Computed values

r²SCAN+U run on NH4VBP2O8(OH) [P21/c] finished: second-order elastic constant C46 = 22.9 GPa